DFT results

Calculations on the reaction Ru(EtCp)2 → C14H17Ru* + H* (by C-H scission; Ru(EtCp)2 = bis(ethylcyclopentadienyl)ruthenium) at a full inhibitor layer of 3-hexyne (bound by hexyne + H* → C6H11*; 2.7 per nm²) on amorphous MoO<sub>3</sub> with 4.1 OH/nm² (model of the native oxide on Mo) (supercell area 1.46 nm², p<sub>gas</sub> = 10 Pa) with transition-state theory on r2SCAN+rVV10 (remark: not checked against measurements; a higher saddle may lie on the way; no saddle was found; one patch of a glass that a learned potential made; the products lie above the transition state; with estimated vibrations) yield a log10 of the site-normalised forward rate (s⁻¹) at 250 °C, reverse step neglected of 0.7. With transition-state theory on r2SCAN+rVV10, we obtain for the reaction Mo(CO)6 → Mo(CO)5* + CO on NH-terminated TiN(111) (a full NH monolayer on the sites of the next N layer) (supercell area 0.93 nm², p<sub>gas</sub> = 10 Pa) (remark: this method missed its lab check on sticking probabilities; a lower path may exist) a log10 of net reaction events per site per second at 150 °C, disregarding competing reactions of -9.4, a log10 of net reaction events per site per second at 250 °C, disregarding competing reactions of -7.4, a log10 of net reaction events per site per second at 350 °C, disregarding competing reactions of -6.0 and a log10 of net reaction events per site per second at 450 °C, disregarding competing reactions of -5.0. With transition-state theory on ωB97M-V//r2SCAN+rVV10, we obtain for the reaction [C6H5N]H* + Hf(NMe2)4 → [C6H5N]Hf(NMe2)3* + HNMe2 (Hf(NMe2)4 = tetrakis(dimethylamido)hafnium) at a full inhibitor layer of aniline (bound by aniline → C6H6N* + H*; 1.4 per nm²) on dehydrated surface of amorphous SiO<sub>2</sub> bearing strained, exposed Si centers and 1.4 free OH groups per square nanometer (supercell area 1.45 nm², p<sub>gas</sub> = 10 Pa) (remark: not checked against measurements; a higher saddle may lie on the way; an unconfirmed saddle; one patch of a glass that a learned potential made; the slab has a lower form; with estimated vibrations) a decadic logarithm of the rate coefficient in s⁻¹ for reaction out of the adsorbed state at 250 °C of -2.0. Calculations on the reaction C5H9O2* + H2O → tBuCOOH + OH* at a full inhibitor layer of pivalic acid (bound by tBuCOOH → C5H9O2* + ½ H2; 3.8 per nm²) on clean (0001) surface of ruthenium (supercell area 1.57 nm², p<sub>gas</sub> = 10 Pa) with transition-state theory on r2SCAN+rVV10 (remark: this method missed its lab check on layers' densities and losses; with estimated vibrations) yield a log10 of the reactive uptake coefficient at 250 °C of -7.8. With r2SCAN+rVV10, we obtain for the reaction MoO2Cl2 → MoO2Cl* + Cl* at a full inhibitor layer of butyltrihydroxysilane (bound by Si(nBu)(OH)3 → SiC4H11O3* + ½ H2; 5.2 per nm²) on bare Mo(110) (1.54 nm² cell) (remark: not checked against measurements; includes a rearrangement of the surface; the inhibitors move aside, over an unknown barrier; the reference layer relaxed to a lower form) a reaction energy to the adsorbed products, relative to the separated reactants of 0.64 eV. Calculations on the reaction Hf(MeCp)2Me2 → Hf(MeCp)Me2* + MeCp* (Hf(MeCp)2Me2 = dimethylbis(methylcyclopentadienyl)hafnium) at a full inhibitor layer of butanethiol (bound by BuSH → C4H9S* + ½ H2; 6.1 per nm²) on clean (110) surface of tungsten (supercell area 1.48 nm², p<sub>gas</sub> = 10 Pa) with transition-state theory on optB88-vdW//r2SCAN+rVV10 (remark: not checked against measurements; a structure isn't fully relaxed; a surface atom is drawn up, over an unknown barrier; from a constrained structure, not a true saddle; its electronic state is in doubt; the final products' energy is unknown; the inhibitors move aside, over an unknown barrier; the top may be a constrained point on the way into the layer; with estimated vibrations) yield a log10 of net reaction events per site per second at 150 °C, disregarding competing reactions of -107.0, a log10 of net reaction events per site per second at 250 °C, disregarding competing reactions of -87.2 and a log10 of net reaction events per site per second at 350 °C, disregarding competing reactions of -73.7. With transition-state theory on rev-vdW-DF2//r2SCAN+rVV10, we obtain for the reaction C4H11O3Si* + H* → C4H10 + H2O3Si* at a full inhibitor layer of butyltrihydroxysilane (bound by Si(nBu)(OH)3 + OH* → SiC4H11O3* + H2O; 4.2 per nm²) on amorphous HfO2 with 6.7 OH per nm² (1.19 nm² cell) (remark: r2SCAN+rVV10 missed its lab check on layers' densities and losses; a higher saddle may lie on the way; one patch of a glass that a learned potential made; other bonds change too; with estimated vibrations) a log10 of the forward rate constant in s⁻¹ at 250 °C of -12.0. With HSE06-D3(BJ)//r2SCAN+rVV10, we obtain for the reaction O-H* + MoF6 → O-MoF5* + HF at a full inhibitor layer of butylphosphonic acid (bound by BuPO3H2 + OH* → PC4H10O3* + H2O; 5.4 per nm²), less one molecule per cell, on amorphous Al<sub>2</sub>O<sub>3</sub> film surface with an areal OH density of 7.2/nm² (cell footprint 1.11 nm²) (remark: not checked against measurements; one patch of a glass that a learned potential made; the reference layer relaxed to a lower form; the slab has a lower form) an inhibitor-induced shift in transition-state energy (inhibited minus uninhibited surface, each at its best site) of 1.01 eV. Calculations on the reaction Ru(tmm)(CO)3 → Ru(tmm)(CO)2* + CO* (Ru(tmm)(CO)3 = tricarbonyl(trimethylenemethane)ruthenium) at a full inhibitor layer of 1-hexene (bound by BuCHCH2 → C6H11* + ½ H2; 2.7 per nm²) on clean (111) surface of copper (cell footprint 1.48 nm²) with r2SCAN+rVV10 (remark: not checked against measurements; the inhibitors move aside, over an unknown barrier; the top may be a constrained point on the way into the layer) yield a TS energy relative to separated reactants of 0.14 eV and an inhibitor-induced shift in transition-state energy (inhibited minus uninhibited surface, each at its best site) of 0.77 eV. With transition-state theory on rev-vdW-DF2//r2SCAN+rVV10, we obtain for MoO2Cl2 adsorbed on a full inhibitor layer of acetic acid (bound by AcOH → C2H3O2* + ½ H2; 5.2 per nm²) on bare cubic TaN(100), distorted (1.54 nm² cell) (remark: not checked against measurements; the adsorbed precursor is ionized, so this holds only at about one per cell; the ideal slab's distortion is peculiar to this cell; with estimated vibrations) an Arrhenius desorption activation energy of the intact molecule at 400 °C of 0.70 eV, a log10(k<sub>des</sub>/s⁻¹) for molecular desorption at 250 °C of 9.7, a log10(k<sub>des</sub>/s⁻¹) for molecular desorption at 400 °C of 11.2 and a log10(k<sub>des</sub>/s⁻¹) for molecular desorption at 550 °C of 12.1. With r2SCAN+rVV10, we obtain for the reaction Mo(CO)2(NO)* + H2 → Mo(CO)(NO)(H2)* + CO on Cu2O(100) with 5.6 bridging OH per nm² (a model of copper's native oxide), carrying the product of O-H* + Mo(MeCp)(CO)2(NO) → O-Mo(CO)2(NO)* + MeCpH (cell footprint 1.43 nm²) (remark: not checked against measurements; a higher saddle may lie on the way; the reference surface relaxed to a lower form; the surface rearranged as it relaxed) a TS energy relative to separated reactants of 1.29 eV.